First-principles data

Calculations on As₃Ba₃N₈O₆P₃ (No. 1) with MGGAC yield a hole mass (harmonic mean over directions) of 1.749 m_e.
Calculations on InPd (No. 221) with WC yield a density of states within about 0.2 eV of the Fermi level of 0.365 states/eV per atom and a mean Fermi velocity of 9.633 10⁵ m/s.
Calculations on Ge₂Sc (No. 69) with LDA yield a volume of 17.6 Å³/atom.
Calculations on Ba₄O₈SiSn (No. 6) with r2SCAN yield a volume of 18.6 Å³/atom.
With LDA, we obtain for Al₂As₄Ba₂Ca (No. 12) a formation energy of -1.00 eV/atom.
Calculations on Ge₂SSe₂Te (No. 8) with RPA@r²SCAN (remark: doubtful: it includes the strain energy of another functional's geometry) yield an energy of mixing from Ge2SSe3 and Ge2STe3 in the Cm structure of 4.200 meV/atom.
Calculations on ScAu2Sn (I4/mmm) with PET-OMAD-S (machine-learned potential) (remark: doubtful) yield a formation energy of -0.62 eV/atom.
Calculations on Br₂Cl₄InRbSn (No. 5) with PBEsol yield a hole mass (harmonic mean over directions) of 3.247 m_e and a highest zone-centre vibration of the computed cell of 238.5 cm⁻¹.